Formula	Space group	Theory	Result
Na4P2Se6	Cmce	r2SCAN+rVV10	nearest-neighbour bond length d(P–Se) 2.19 Å; nearest-neighbour bond length d(Na–Se) 3.01 Å
K2TlBiF6	R3	r²SCAN	nearest-neighbour bond length d(Bi–F) 2.19 Å; nearest-neighbour bond length d(K–F) 2.62 Å; nearest-neighbour bond length d(Tl–F) 2.71 Å
CH6N8O5	P21/m	r2SCAN+rVV10	nearest-neighbour bond length d(H–O) 0.97 Å; nearest-neighbour bond length d(H–N) 1.01 Å; nearest-neighbour spacing d(N–N) 1.12 Å; nearest-neighbour bond length d(O–N) 1.22 Å; nearest-neighbour bond length d(C–N) 1.31 Å
NaTmP2O7	C2	r²SCAN	nearest-neighbour bond length d(P–O) 1.51 Å; nearest-neighbour bond length d(Tm–O) 2.18 Å; nearest-neighbour bond length d(Na–O) 2.32 Å
Li4HfRuO6	C2	r²SCAN	nearest-neighbour bond length d(Ru–O) 1.99 Å; nearest-neighbour bond length d(Li–O) 2.04 Å; nearest-neighbour bond length d(Hf–O) 2.07 Å
Sr3Ag4Si4	Immm	r²SCAN	nearest-neighbour spacing d(Si–Si) 2.33 Å; nearest-neighbour bond length d(Ag–Si) 2.53 Å; nearest-neighbour bond length d(Sr–Ag) 3.31 Å; nearest-neighbour bond length d(Sr–Si) 3.35 Å
Sc6Ru5Pt	Cmmm	r²SCAN	nearest-neighbour bond length d(Sc–Ru) 2.74 Å; nearest-neighbour bond length d(Sc–Pt) 2.80 Å
RuO2F2	P4_12_12	r²SCAN	nearest-neighbour bond length d(Ru–O) 1.83 Å; nearest-neighbour bond length d(Ru–F) 1.87 Å
TaMoPt2	P4/mmm	r²SCAN	nearest-neighbour spacing d(Pt–Pt) 2.76 Å; nearest-neighbour bond length d(Ta–Mo) 2.76 Å
Ca2Pt3InGe4	P-4m2	r²SCAN	nearest-neighbour bond length d(Pt–Ge) 2.44 Å; nearest-neighbour bond length d(In–Ge) 2.69 Å; nearest-neighbour bond length d(Ca–Ge) 3.23 Å
Co(H2PO2)Cl·H2O	Pbca	r2SCAN+U+rVV10	nearest-neighbour bond length d(H–O) 0.97 Å; nearest-neighbour bond length d(H–P) 1.40 Å; nearest-neighbour bond length d(P–O) 1.52 Å; nearest-neighbour bond length d(Co–O) 2.06 Å; nearest-neighbour bond length d(H–Cl) 2.34 Å
CsSc2F7	Cmmm	r²SCAN	nearest-neighbour bond length d(Sc–F) 2.06 Å; nearest-neighbour bond length d(Cs–F) 2.93 Å
YMnCoGe2	I-4m2	r²SCAN	nearest-neighbour bond length d(Co–Ge) 2.42 Å; nearest-neighbour bond length d(Mn–Ge) 2.42 Å; nearest-neighbour bond length d(Y–Ge) 3.09 Å
C6H9N3O5	P-1	r2SCAN+rVV10	nearest-neighbour bond length d(H–O) 0.98 Å; nearest-neighbour bond length d(H–N) 1.02 Å; nearest-neighbour bond length d(C–H) 1.08 Å; nearest-neighbour bond length d(C–O) 1.23 Å; nearest-neighbour bond length d(C–N) 1.32 Å
Ba2PdPt3Al4	P-4m2	r²SCAN	nearest-neighbour bond length d(Pd–Al) 2.54 Å; nearest-neighbour bond length d(Pt–Al) 2.54 Å; nearest-neighbour bond length d(Ba–Pd) 3.40 Å
BaPtAl9	P6_3/mmc	r²SCAN	nearest-neighbour bond length d(Pt–Al) 2.57 Å; nearest-neighbour bond length d(Ba–Al) 3.44 Å
Mn2Pd6Cu	Fmmm	r²SCAN	nearest-neighbour bond length d(Mn–Pd) 2.61 Å; nearest-neighbour bond length d(Pd–Cu) 2.64 Å
Rb2MgHg2Se4	C2/m	r2SCAN+rVV10	nearest-neighbour bond length d(Hg–Se) 2.59 Å; nearest-neighbour bond length d(Mg–Se) 2.75 Å; nearest-neighbour bond length d(Rb–Se) 3.47 Å
Li4GdTcO6	C2	r²SCAN	nearest-neighbour bond length d(Tc–O) 1.93 Å; nearest-neighbour bond length d(Li–O) 1.97 Å; nearest-neighbour bond length d(Gd–O) 2.27 Å
Tl2Y2TiS6	C2/m	r2SCAN+rVV10	nearest-neighbour bond length d(Ti–S) 2.47 Å; nearest-neighbour bond length d(Y–S) 2.72 Å; nearest-neighbour bond length d(Tl–S) 3.11 Å
RbHgInBr4	C2/m	r2SCAN+rVV10	nearest-neighbour bond length d(In–Br) 2.51 Å; nearest-neighbour spacing d(Hg–Hg) 3.32 Å; nearest-neighbour bond length d(Rb–Br) 3.49 Å
MoSeBr	F-43m	r²SCAN	nearest-neighbour bond length d(Mo–Se) 2.45 Å; nearest-neighbour bond length d(Mo–Br) 2.82 Å
Zr4GeAs7	Pm	r²SCAN	nearest-neighbour bond length d(Ge–As) 2.56 Å; nearest-neighbour spacing d(As–As) 2.58 Å; nearest-neighbour bond length d(Zr–As) 2.78 Å; nearest-neighbour bond length d(Zr–Ge) 2.80 Å
Hf2Zr7Rh2	C2/m	r²SCAN	nearest-neighbour bond length d(Hf–Rh) 2.63 Å; nearest-neighbour bond length d(Zr–Rh) 2.75 Å; nearest-neighbour spacing d(Zr–Zr) 2.84 Å
Sr3I5Br	P2/m	r2SCAN+rVV10	nearest-neighbour bond length d(Sr–Br) 3.02 Å; nearest-neighbour bond length d(Sr–I) 3.26 Å
NiMnO(BO3)	Pc	r2SCAN+U	nearest-neighbour bond length d(B–O) 1.34 Å; nearest-neighbour bond length d(Mn–O) 1.86 Å; nearest-neighbour bond length d(Ni–O) 1.97 Å
Ca2Au3Ge	Pmm2	r²SCAN	nearest-neighbour bond length d(Au–Ge) 2.53 Å; nearest-neighbour spacing d(Au–Au) 2.76 Å; nearest-neighbour bond length d(Ca–Au) 3.12 Å
Ca2Pd2AgIn5	P4/mbm	r²SCAN	nearest-neighbour bond length d(Pd–In) 2.73 Å; nearest-neighbour bond length d(Ca–Pd) 2.94 Å; nearest-neighbour bond length d(Ag–In) 3.06 Å
Ba4Pd3ThO12	R-3m	r²SCAN	nearest-neighbour bond length d(Pd–O) 1.96 Å; nearest-neighbour bond length d(Th–O) 2.23 Å; nearest-neighbour bond length d(Ba–O) 2.81 Å
Y2GeSi	P2_1/m	r²SCAN	nearest-neighbour bond length d(Ge–Si) 2.59 Å; nearest-neighbour bond length d(Y–Si) 2.95 Å
C8H7ClO2	P2_1/c	r2SCAN+rVV10	nearest-neighbour bond length d(H–O) 1.01 Å; nearest-neighbour bond length d(C–H) 1.08 Å; nearest-neighbour bond length d(C–O) 1.23 Å; nearest-neighbour spacing d(C–C) 1.39 Å; nearest-neighbour bond length d(C–Cl) 1.74 Å
KOH·H2O	P21/c	r²SCAN	nearest-neighbour bond length d(O–H) 0.97 Å; nearest-neighbour bond length d(K–O) 2.77 Å